First-principles data

PbSiO₄ (I4₁md); PBE+D3(BJ); calculated E_g (direct) 0.374 eV